Computed values

ordered CsCl0.75Br0.25 [I4/mmm], (100) face, 10.5 Å film by GGA-PBEsol -> surface energy γ 0.09 J m-2
TiSi [Cmmm], (100) face, 16.2 Å film by GGA-PBEsol -> surface energy γ 1.74 J m-2
Al4CO4 [Cmc21], (110) surface, 9.6 Å film by WC (remark: doubtful: it includes the strain energy of another functional's geometry) -> surface energy γ 2.47 J m-2
Mo3Nb2 [P4/mmm], (110) face, 9.0 Å film by HSE (remark: doubtful: it includes the strain energy of another functional's geometry) -> surface energy γ 2.92 J m-2
CoPS [Pca21], (100) surface, 10.7 Å film by GGA-PBEsol -> surface energy γ 1.51 J m-2
LuTeH [P-6m2], (11-20) face, 3.9 Å film by HISS (remark: doubtful: it includes the strain energy of another functional's geometry) -> surface energy γ 0.46 J m-2
In2GaN3 [P-3m1], (11-20) surface, 9.6 Å film by r²SCAN (remark: doubtful: the cells may differ in a second way, such as a distortion that only some of them made, so their differences needn't come from the stated change) -> surface energy γ 1.54 J m-2
ZnCu2Cl4 [I-42m], (101) face, 14.2 Å film by HSE -> surface energy γ 0.07 J m-2
NiCoRhIr [R3m], (11-20) face, 5.3 Å film by MACE-MPA-0 (machine-learned potential) -> surface energy γ 2.42 J m-2
Hf4GeC2Bi [P-6m2], (11-20) face, 8.3 Å film by PET-OMAD-S (machine-learned potential) -> surface energy γ 1.97 J m-2
AlPd4 [P213], (001) face, 13.2 Å film by HISS (remark: doubtful: it includes the strain energy of another functional's geometry) -> surface energy γ 1.55 J m-2
NiCr4V5 [P4/mmm], (101) face, 5.7 Å film by HSE (remark: doubtful: it includes the strain energy of another functional's geometry) -> surface energy γ 3.19 J m-2
Pt5Ge [C2/m], (110) face, 4.5 Å film by GGA-PBEsol -> surface energy γ 1.69 J m-2
MgCN2 [R-3m], (11-20) face, 4.9 Å film by SCAN (remark: doubtful: it includes the strain energy of another functional's geometry) -> surface energy γ 0.87 J m-2
BaRh2GeP [I4mm], (100) surface, 8.0 Å film by LDA (remark: doubtful: it includes the strain energy of another functional's geometry) -> surface energy γ 1.37 J m-2
ZrF4 [P21/c], (001) face, 3.8 Å film by MACE-MPA-0 (machine-learned potential) -> surface energy γ 0.34 J m-2
ordered HgSe0.5Te0.5 [I-42d], (110) face, 6.7 Å film by WC (remark: doubtful: it includes the strain energy of another functional's geometry) -> surface energy γ 0.26 J m-2
NiKCs2F6 [Fm-3m], (110) face, 9.4 Å film by CHGNet 0.3.0 (machine-learned potential) -> surface energy γ 0.33 J m-2
YPo [Fm-3m], (001) face, 6.2 Å film by LDA (remark: doubtful: it includes the strain energy of another functional's geometry) -> surface energy γ 0.38 J m-2
RuIr3 [P4/mmm], (110) surface, 9.5 Å film by mBEEF (remark: doubtful: it includes the strain energy of another functional's geometry) -> surface energy γ 3.25 J m-2
L12 AlPt3, (311) face, 7.0 Å film by r²SCAN+rVV10 -> surface energy γ 2.37 J m-2
Cu2V3 [I4/mmm], (001) face, 13.7 Å film by GGA-PBEsol -> surface energy γ 2.33 J m-2
ZnLiRbO2 [C2/m], (100) face, 14.3 Å film by MACE-MPA-0 (machine-learned potential) -> surface energy γ 0.53 J m-2
Al2MgBa2As4 [C2/m], (010) face, 8.1 Å film by MACE-MPA-0 (machine-learned potential) -> surface energy γ 0.68 J m-2
TaTi [P4/nmm], (100) face, 14.7 Å film by r²SCAN -> surface energy γ 2.12 J m-2
Al3Ag4 [C2/m], (001) face, 13.0 Å film by r²SCAN -> surface energy γ 0.93 J m-2
Ti5Co [P63/mmc], (10-10) surface, 14.1 Å film by SevenNet-l3i5 (machine-learned potential) -> surface energy γ 1.10 J m-2
MoWNb [C2/m], (001) face, 9.0 Å film by HISS+SOC (remark: doubtful: it includes the strain energy of another functional's geometry) -> surface energy γ 3.51 J m-2
σ-Ni2P2O7, (010) face, 14.7 Å film by CHGNet 0.3.0 (machine-learned potential) (remark: not the ground state) -> surface energy γ 0.35 J m-2
Ni5Rh4 [I4/mmm], (100) face, 15.5 Å film by GGA-PBEsol -> surface energy γ 2.82 J m-2
TaTi4C5 [I4/m], (001) surface, 6.5 Å film by HSE (remark: doubtful: it includes the strain energy of another functional's geometry) -> surface energy γ 1.83 J m-2
sanguite (CuKCl3) [P21/c], (001) face, 8.6 Å film by GGA-PBEsol (remark: not the ground state) -> surface energy γ 0.30 J m-2